{"compound": "SrGaGeH", "space_group": "P3m1", "method": "DFT (LDA)", "calculated energy gap [eV]": 0.36}
{"compound": "LiF", "space_group": "Fm-3m", "method": "PW91", "calculated energy gap [eV]": 9.26, "observed": "band gap 13.6 eV (direct)"}
{"compound": "AlBNAs", "space_group": "R3m", "method": "HSE06+D3(BJ)", "calculated energy gap [eV]": 0.98}
{"compound": "ordered Na0.75Li0.25Br", "space_group": "Pm-3m", "method": "DFT-PBEsol", "calculated energy gap [eV]": 4.18}